Compound, Functional, Remark, Result
CH3N(CH3)CH2CH(CH2)O adsorbed on Al-terminated θ-CuAl2(001), rev-vdW-DF2, the surface itself rearranges, shortest bond from adsorbate C to surface Al 2.02 Å; shortest bond from adsorbate O to surface Al 1.91 Å; shortest bond from adsorbate N to surface Al 2.17 Å; C-C bond length within the adsorbate 1.52 Å; C-O bond length within the adsorbate 1.47 Å; longest C-N bond length within the adsorbate 1.49 Å
surface-bound CH3CCC(CH3)O on aluminum-terminated RuAl(100), rev-vdW-DF2, -, shortest bond from adsorbate C to surface Al 2.03 Å; shortest bond from adsorbate O to surface Al 1.82 Å; longest C-C bond length within the adsorbate 1.51 Å; C-O bond length within the adsorbate 1.36 Å